* CrCuSe2 [No. 160]: HSE06 calculated minimum direct band gap 1.69 eV
* ULaO4 [No. 15]: PBE calculated minimum direct band gap 0.36 eV
* LaBaS2Cl [No. 62]: HSE06 calculated minimum direct band gap 2.91 eV
* NaH2PO4 [No. 9]: HSE06 calculated minimum direct band gap 7.62 eV